Calculated properties

When a tetragonal P4mm KNbO$_3$(001) slab between two Ni-terminated NiAl(001) contacts held at the same potential (thickness 16 cation planes, NbO$_2$ at the lower interface and KO at the upper, CsCl-type NiAl electrodes at the film's in-plane lattice constant, abrupt interfaces, one domain, P↑ pointing at the top interface, planes counted from the bottom, the interface P points away from) is calculated with r2SCAN+rVV10 (remark: not checked against measurements), the out-of-plane polar cation-anion offset in cation plane 13 is 0.15 Å, the out-of-plane polar cation-anion offset in cation plane 14 is 0.08 Å, the out-of-plane polar cation-anion offset in cation plane 15 is 0.16 Å and the out-of-plane polar cation-anion offset in cation plane 16 is -0.18 Å.